Computed values

Calculations on a neutral missing B atom (v_B) in AlB2-type TaB2 in P6/mmm (under +0.75% of biaxial strain in the (0001) plane, 24-atom cell, B-rich) with DFT (r2SCAN) (remark: doubtful: it includes the strain energy of another functional's geometry) yield an energy of formation of -0.37 eV.
With DFT (LDA), we obtain for tetragonal CdZn4S5 in I-4m2 a directionally averaged hole effective mass (harmonic mean) of 0.342 m_e.
With rev-vdW-DF2, we obtain for 4H-GaSe a length of lattice vector a of 3.791 Å and a c lattice constant of 32.08 Å. When it is measured, a = 3.755, c = 31.99 Å (δ, single crystal, X-ray diffraction).
With SevenNet-l3i5+D3(BJ) (machine-learned potential), we obtain for trigonal AlIn2Ga3As6 in P31m a V/N of 24.7 A^3/atom.
With PBE+D3(BJ), we obtain for monoclinic LiAuI4 in P21/c an electron effective mass of 0.61 m_e.
Calculations on a neutral missing Mg atom (v_Mg) in tetragonal KMgP in P4/nmm (24-atom cell, from the pure elements) with SevenNet-l3i5 (machine-learned potential) yield an energy of formation of 2.74 eV.
Calculations on trigonal MgGeN2 (11-20) in P3m1 (4.8 Å film) with PBE+D3 yield a VBM depth below vacuum of 5.21 eV.
Calculations on neutral Al on the P site (Al_P) (next to 3 Al and 1 Ga) in orthorhombic Ga3Al2P4As in Imm2 (30-atom cell, from the pure elements) with MACE-MPA-0+D3(BJ) (machine-learned potential) yield an energy of formation of 2.98 eV.